DFT results

At the MACE-MPA-0+D3(BJ) (machine-learned potential) level, Mg2Hg3ZnS6 in P3m1 (P = 2 GPa) shows a cell volume per atom of 23 A^3/atom.